DFT results

DFT-PBEsol predicts that monoclinic Nb1 P4 Ta1 in Cm has a theoretical electronic gap between occupied and empty levels of 0.000 eV. PBE+D3 gives monoclinic Bi1 Sb1 Se1 Te2 in P21/m a theoretical electronic gap between occupied and empty levels of 0.050 eV. r2SCAN+rVV10 gives the neutral point defect W_{Te} in hexagonal Se1 Te1 W1 in P-6m2 (24-atom simulation cell, -0.5% equibiaxial strain parallel to (0001)) a theoretical electronic gap between occupied and empty levels of 0.000 eV. DFT (LDA) predicts that Te substituting for Se (site 1 of 3) in nevskite (BiSe) in P-3m1 (1 in 18) has a theoretical electronic gap between occupied and empty levels of 0.000 eV. DFT-PBE predicts that the point defect Se_{As} (site 3 of 4) in trigonal As2 Ga3 P1 in P3m1 (25% Se substitution) has a theoretical electronic gap between occupied and empty levels of 0.000 eV. DFT-PBEsol gives the neutral point defect Ge_{Sn} in orthorhombic Ge1 Si2 Sn1 in Pmm2 (in-plane biaxial strain of -2.4%, (001)-oriented ({001} in the tetragonal setting), supercell size 32 atoms) a theoretical electronic gap between occupied and empty levels of 0.000 eV. DFT-PBEsol predicts that the point defect Hg_{In} in InN (indium mononitride) (1 of 18 replaced) has a theoretical electronic gap between occupied and empty levels of 0.000 eV. DFT-HSE06 predicts that trigonal As3 Ga4 In2 Sb3 in P3m1 (remark: doubtful: the step to a band edge, which was taken from another method's bands, may not hold here) has a theoretical electronic gap between occupied and empty levels of 0.000 eV.